[r2SCAN] SmRh3Si2 (P6/mmm, no. 191): interband ε2 (0.5 eV) = 25, interband ε2 (0.75 eV) = 26, interband ε2 (1 eV) = 44, interband ε2 (1.25 eV) = 27, interband ε2 (1.5 eV) = 18, interband ε2 (2 eV) = 17
[r2SCAN] MnNiPdGa (F-43m, no. 216): interband ε2 (3 eV) = 8.7, interband ε2 (5 eV) = 6.5
[r2SCAN] Mg3IrAl3Si2 (P-62m): interband ε2 (3 eV) = 22, interband ε2 (5 eV) = 9.3
[r2SCAN] AuZn3 (Pmmn, no. 59): interband ε2 (3 eV) = 15, interband ε2 (5 eV) = 2.9
[r2SCAN] AgNbSe2 (P63/mmc): interband ε2 (0.5 eV) = 0.13, interband ε2 (0.75 eV) = 7.6, interband ε2 (1 eV) = 11, interband ε2 (1.25 eV) = 12, interband ε2 (1.5 eV) = 12, interband ε2 (2 eV) = 7.4
[r2SCAN] ScAg2Al (Fm-3m): interband ε2 (0.5 eV) = 19, interband ε2 (0.75 eV) = 13, interband ε2 (1 eV) = 13, interband ε2 (1.25 eV) = 28, interband ε2 (1.5 eV) = 25, interband ε2 (2 eV) = 13
[r2SCAN] ZrZnSb2 (P4/mmm): interband ε2 (0.5 eV) = 48, interband ε2 (0.75 eV) = 44, interband ε2 (1 eV) = 38, interband ε2 (1.25 eV) = 35, interband ε2 (1.5 eV) = 34, interband ε2 (2 eV) = 28
[r2SCAN] MgRh6Sb4 (P-6m2, no. 187): interband ε2 (0.5 eV) = 44, interband ε2 (0.75 eV) = 29, interband ε2 (1 eV) = 27, interband ε2 (1.25 eV) = 24, interband ε2 (1.5 eV) = 22, interband ε2 (2 eV) = 17
[r2SCAN] SrAl8 (I4/mmm, no. 139): interband ε2 (3 eV) = 12, interband ε2 (5 eV) = 2.2
[r2SCAN] Pt3Bi2S2 (C2/m): interband ε2 (3 eV) = 13, interband ε2 (5 eV) = 6.5
[r2SCAN] Mg4Pt2Cu (R-3m, no. 166): interband ε2 (0.5 eV) = 39, interband ε2 (0.75 eV) = 57, interband ε2 (1 eV) = 43, interband ε2 (1.25 eV) = 34, interband ε2 (1.5 eV) = 32, interband ε2 (2 eV) = 13
[r2SCAN] ScHfIr6 (P4/mmm, no. 123): interband ε2 (3 eV) = 22, interband ε2 (5 eV) = 15
[r2SCAN] Ti4AlN2 (Cmcm, no. 63): interband ε2 (0.5 eV) = 50, interband ε2 (0.75 eV) = 40, interband ε2 (1 eV) = 35, interband ε2 (1.25 eV) = 29, interband ε2 (1.5 eV) = 22, interband ε2 (2 eV) = 19
[r2SCAN] Ti4GaAlO2 (P-6m2, no. 187): interband ε2 (0.5 eV) = 34, interband ε2 (0.75 eV) = 32, interband ε2 (1 eV) = 28, interband ε2 (1.25 eV) = 30, interband ε2 (1.5 eV) = 29, interband ε2 (2 eV) = 29
[r2SCAN] La2Pd4Ge3Si (P-4m2, no. 115): interband ε2 (3 eV) = 6.9, interband ε2 (5 eV) = 7.5
[r2SCAN] ErAgPb (P-62m, no. 189): interband ε2 (0.5 eV) = 22, interband ε2 (0.75 eV) = 18, interband ε2 (1 eV) = 22, interband ε2 (1.25 eV) = 26, interband ε2 (1.5 eV) = 26, interband ε2 (2 eV) = 21
[r2SCAN] Ca3Ag9In2 (Immm, no. 71): interband ε2 (0.5 eV) = 124, interband ε2 (0.75 eV) = 83, interband ε2 (1 eV) = 44, interband ε2 (1.25 eV) = 27, interband ε2 (1.5 eV) = 17, interband ε2 (2 eV) = 9.3
[r2SCAN+rVV10] NiCo2Te6 (P-31m, no. 162): interband ε2 (0.5 eV) = 32, interband ε2 (0.75 eV) = 27, interband ε2 (1 eV) = 29, interband ε2 (1.25 eV) = 25, interband ε2 (1.5 eV) = 22, interband ε2 (2 eV) = 21
[r2SCAN] Sc4PTe3 (Cmmm, no. 65): interband ε2 (0.5 eV) = 22, interband ε2 (0.75 eV) = 11, interband ε2 (1 eV) = 15, interband ε2 (1.25 eV) = 13, interband ε2 (1.5 eV) = 10, interband ε2 (2 eV) = 7.5
[r2SCAN] Gd6C3Cl5 (C2/m): interband ε2 (3 eV) = 3.7, interband ε2 (5 eV) = 4.0
[r2SCAN] Ti2Zn2In (Cmmm, no. 65): interband ε2 (0.5 eV) = 63, interband ε2 (0.75 eV) = 52, interband ε2 (1 eV) = 39, interband ε2 (1.25 eV) = 28, interband ε2 (1.5 eV) = 25, interband ε2 (2 eV) = 18
[r2SCAN] ScPtIn (Pnma, no. 62): interband ε2 (0.5 eV) = 50, interband ε2 (0.75 eV) = 49, interband ε2 (1 eV) = 38, interband ε2 (1.25 eV) = 27, interband ε2 (1.5 eV) = 23, interband ε2 (2 eV) = 17
[r2SCAN] La2Pd3Ge4Si (P-4m2, no. 115): interband ε2 (0.5 eV) = 65, interband ε2 (0.75 eV) = 44, interband ε2 (1 eV) = 32, interband ε2 (1.25 eV) = 29, interband ε2 (1.5 eV) = 23, interband ε2 (2 eV) = 18
[r2SCAN] Ca2CoZnC (P4/mmm, no. 123): interband ε2 (0.5 eV) = 32, interband ε2 (0.75 eV) = 25, interband ε2 (1 eV) = 23, interband ε2 (1.25 eV) = 20, interband ε2 (1.5 eV) = 12, interband ε2 (2 eV) = 16
[r2SCAN+rVV10] LaInBi3 (P2_1/m, no. 11): interband ε2 (0.5 eV) = 70, interband ε2 (0.75 eV) = 47, interband ε2 (1 eV) = 50, interband ε2 (1.25 eV) = 40, interband ε2 (1.5 eV) = 34, interband ε2 (2 eV) = 28
[r2SCAN] CaAuSi2 (P2_1/m, no. 11): interband ε2 (3 eV) = 19, interband ε2 (5 eV) = 6.9
[r2SCAN] WPd5Ag2 (I4/mmm, no. 139): interband ε2 (3 eV) = 19, interband ε2 (5 eV) = 5.6
[r2SCAN] CaPd3Ga2 (P6/mmm, no. 191): interband ε2 (3 eV) = 5.6, interband ε2 (5 eV) = 5.0
[r2SCAN] Hf5GaSb3 (P63/mcm): interband ε2 (3 eV) = 13, interband ε2 (5 eV) = 12
[r2SCAN] SrIrCu2 (R3m, no. 160): interband ε2 (0.5 eV) = 20, interband ε2 (0.75 eV) = 18, interband ε2 (1 eV) = 23, interband ε2 (1.25 eV) = 20, interband ε2 (1.5 eV) = 15, interband ε2 (2 eV) = 14
[r2SCAN] Ca2YMg2 (Cmmm, no. 65): interband ε2 (3 eV) = 7.7, interband ε2 (5 eV) = 3.2
[r2SCAN] BaCaZn3 (Cmcm, no. 63): interband ε2 (3 eV) = 3.2, interband ε2 (5 eV) = 3.6